Simulation summary

[DFT (PBEsol)] Sn2TaS5Se, 2D sheet: DOS within ~0.4 eV of E_F = 0.201 states/eV per atom
[r2SCAN meta-GGA] GeAs (P4/mmm): DOS within ~0.4 eV of E_F = 0.385 states/eV per atom
[r2SCAN+rVV10] NbZr2CN2 (Imm2), O on the N site (site 1 of 2), dopant: O, 10%: DOS within ~0.4 eV of E_F = 0.331 states/eV per atom
[DFT (PBEsol)] FeB-type TiB, P on the B site, 1 out of 16: DOS within ~0.4 eV of E_F = 0.516 states/eV per atom
[WC] AgLi3 (Fm-3m): DOS within ~0.4 eV of E_F = 0.357 states/eV per atom
[DFT (PBEsol)] Heusler AlNi2Mn, Cr on the Mn site, dopant: Cr, 12.5%: DOS within ~0.4 eV of E_F = 0.722 states/eV per atom, degree of spin polarisation around E_F = -22.23 %, total spin moment m_s of the cell = 31.41 μB, largest atomic spin magnetic moment = 3.183 μB
[rev-vdW-DF2] cubic Laves phase Pd2Sr (Fd-3m): DOS within ~0.4 eV of E_F = 0.442 states/eV per atom
[r2SCAN meta-GGA] Ir3LaB2 (P6/mmm), Ba on the La site, dopant: Ba, 25%: DOS within ~0.4 eV of E_F = 0.251 states/eV per atom
[TPSS] NiAs-type PtSn (P63/mmc), Ag substituting for Pt, 12.5% Ag: DOS within ~0.4 eV of E_F = 0.400 states/eV per atom
[r2SCAN meta-GGA] PtNa4O4 (I4/m) (remark: doubtful: a missing or small moment may come from starting with too little spin, or none): DOS within ~0.4 eV of E_F = 0.718 states/eV per atom
[DFT (PBE)] Ru6MoW (P-6m2), neutral Ru monovacancy (site 2 of 2), 24-atom simulation cell: DOS within ~0.4 eV of E_F = 0.965 states/eV per atom
[DFT (PBE)] SnMn6YGe5 (P-6m2): DOS within ~0.4 eV of E_F = 0.550 states/eV per atom, degree of spin polarisation around E_F = 2.81 %, largest atomic spin magnetic moment = 2.123 μB, mixing enthalpy with respect to P6/mmm YMn6Sn6 and P6/mmm YMn6Ge6 = 15.09 meV/atom
[r2SCAN meta-GGA] Sn2Nb (Fddd), Sb on the Sn site (site 2 of 2), dopant: Sb, 4.17%: DOS within ~0.4 eV of E_F = 0.483 states/eV per atom
[DFT (PBEsol)] WMoN2 (P63/mmc), neutral B interstitial, 32-atom cell: DOS within ~0.4 eV of E_F = 0.360 states/eV per atom
[r2SCAN meta-GGA] ullmannite NiSbS: DOS within ~0.4 eV of E_F = 0.442 states/eV per atom
[rev-vdW-DF2] LiSb (P4/mmm), Ga substituting for Li, 1 in 16 (remark: doubtful): DOS within ~0.4 eV of E_F = 0.378 states/eV per atom
[DFT (PBEsol)] TiNbBa2O6 (P4/mmm): DOS within ~0.4 eV of E_F = 0.202 states/eV per atom
[DFT (PBEsol)] ZnMnS2 (P4/mmm), Fe on the Mn site, 1 out of 8: DOS within ~0.4 eV of E_F = 0.392 states/eV per atom, degree of spin polarisation around E_F = -26.49 %, total spin moment m_s of the cell = 33.94 μB, largest atomic spin magnetic moment = 3.893 μB
[r2SCAN meta-GGA] NbSi3C4 (R3m), neutral Nb on the Si site (site 1 of 3), 32-atom simulation cell (remark: doubtful: the average over energy may be far from the value at the Fermi level itself, and can even change the other way): DOS within ~0.4 eV of E_F = 0.285 states/eV per atom
[SCAN] PdPtCo2Si2 (P-4m2), Au on the Pd site, 1 out of 4: DOS within ~0.4 eV of E_F = 0.417 states/eV per atom
[DFT (PBEsol)] WSiC2 (R3m): DOS within ~0.4 eV of E_F = 0.406 states/eV per atom
[PBE+D3(BJ)] PtSnSe4 (P-3m1): DOS within ~0.4 eV of E_F = 0.214 states/eV per atom
[DFT (PBEsol)] Al2Y (Fd-3m) (remark: doubtful): DOS within ~0.4 eV of E_F = 0.505 states/eV per atom
[DFT-LDA] pyrite-type SiP2 (Pa-3), C substituting for P, 1 in 16: DOS within ~0.4 eV of E_F = 0.176 states/eV per atom
[TPSS] Hf2Ge (I4/mcm): DOS within ~0.4 eV of E_F = 0.394 states/eV per atom
[rev-vdW-DF2] WTaS2Se2 (P3m1): DOS within ~0.4 eV of E_F = 0.366 states/eV per atom
[r2SCAN+D3(BJ)-ATM] Ru3ThB2 (P6/mmm): DOS within ~0.4 eV of E_F = 0.641 states/eV per atom
[r2SCAN meta-GGA] NbTaN (P31m), F on the N site (site 2 of 2), 1 out of 9: DOS within ~0.4 eV of E_F = 0.439 states/eV per atom
[DFT-LDA] W3MoS2Te6 (Pm): DOS within ~0.4 eV of E_F = 0.323 states/eV per atom
[r2SCAN meta-GGA] WMo3Se2Te6, neutral W-on-Te antisite (site 3 of 6) in a sheet, 24-atom cell: DOS within ~0.4 eV of E_F = 0.319 states/eV per atom
[AM05] ZnLaSbS (P4/nmm), Sr on the La site, 1 out of 8: DOS within ~0.4 eV of E_F = 0.199 states/eV per atom
[DFT-LDA] Nb2ZrHfO8 (P422): DOS within ~0.4 eV of E_F = 0.562 states/eV per atom